Within RPBE on r2SCAN geometries, one impact of a neutral 25 eV Ar atom on Si(100)-(2×1), with one OH and one H on each dimer, and every OH on the same side of the row, after 3.4 exchanges per nm² of OH for Cl (along the normal, straight-in line passing 1.39 Å from Cl (z = +1.9 Å) and 1.74 Å from Si (z = −0.1 Å), z from the top, slab at 0 K) (remark: not checked against measurements; a longer run might end differently; one trajectory, not a mean) is found to have a reaction energy for initial slab + free projectile → relaxed slab + outgoing species at rest of 2.39 eV.